Calculated properties

Calculations on Co2FeNi6 (space group C2/m) with DFT-r2SCAN yield a ΔE$_{f}$ of 0.0 eV atom⁻¹.
Measurements on V3Sn (Pm-3n) find a band gap of 0 eV (A15, a metal, no gap). Calculations on A15 V$_{3}$Sn (space group Pm$\bar{3}$n) with rSCAN yield a theoretical band-gap energy of 0.0 eV.
With PET-OMat-S (machine-learned potential), we obtain for Cd$_{5}$HgSTe$_{5}$ (space group Pmm2) a bulk modulus K of 36 GPa.
With DFT-r2SCAN, we obtain for NbNi$_{2}$Al (space group P4/mmm) (cell parameters taken from NbPd$_{2}$Al) an elastic stiffness coefficient c$_{13}$ of 62.17 GPa, an elastic stiffness coefficient c$_{33}$ of 115.2 GPa, an elastic stiffness coefficient c$_{44}$ of 72.65 GPa, a polycrystalline Poisson's ratio ν (Hill average) of 0.256, a polycrystalline P-wave velocity of 4.869 km s⁻¹ and a polycrystalline transverse sound velocity of 2.790 km s⁻¹.
Calculations on In$_{3}$BN$_{2}$P$_{2}$ (space group P3m1) with r2SCAN+D3(BJ) yield an average DOS within approximately ±0.2 eV of the Fermi level of 0.079 states/eV per atom.
Calculations on Al$_{3}$SbO$_{7}$ (space group R3m) with rSCAN yield a CBM effective mass of 0.53 m0.
Calculations on Y$_{3}$TiN (space group Pm$\bar{3}$m) with DFT-PBEsol yield a bulk modulus K of 85 GPa.
Calculations on NbMo (space group Pm$\bar{3}$m) with optB88-vdW yield an atomic volume of 17 Å³/atom.
Calculations on BaAu (space group Pnma) (+1.5% uniaxial strain along [010]) with DFT-HSE06 yield a theoretical band-gap energy of 0.0 eV.
Calculations on C$_{4}$H$_{3}$F$_{2}$N (space group Pbca) (under 1 GPa pressure) with vdW-DF3-opt1 yield a reciprocal of the direction-averaged inverse hole effective mass of 2.135 m0.
Calculations on Sn$_{2}$Pb$_{2}$SeTe$_{3}$ (space group C2/m) with PET-MAD-S 1.6 (machine-learned potential) yield a Hill shear modulus of 21.32 GPa, a Hill Young's modulus E$_{H}$ of 54.39 GPa, a polycrystalline Poisson's ratio ν (Hill average) of 0.276, a polycrystalline P-wave velocity of 3.112 km s⁻¹, a polycrystalline transverse sound velocity of 1.731 km s⁻¹ and a Debye temperature from elastic wave velocities of 179.9 K.
With DFT-r2SCAN, we obtain for Pt$_{2}$Co$_{4}$Pd (space group R3m) a theoretical band-gap energy of 0.0 eV.
Calculations on Pt$_{7}$LiCu$_{4}$ (space group Pmm2) with DFT-HSE06 (remark: doubtful: it includes the strain energy of another functional's geometry) yield a ΔE$_{f}$ of -0.2 eV atom⁻¹.
Calculations on FePtNi$_{4}$ (space group Cmmm) ((100) biaxial strain, ε = +3%) with DFT-PBEsol yield an atomic volume of 12 Å³/atom.
Calculations on Hf$_{3}$Si$_{4}$C$_{2}$Ge$_{5}$ (space group R3m) with DFT (LDA) yield a ΔE$_{f}$ of 0.2 eV atom⁻¹.
With SG4, we obtain for Hg2Al2SeTe3 (space group C2) (remark: doubtful: it relaxed to a cell whose proportions differ from the given one's by over 8%) an average DOS within approximately ±0.2 eV of the Fermi level of 0.245 states/eV per atom.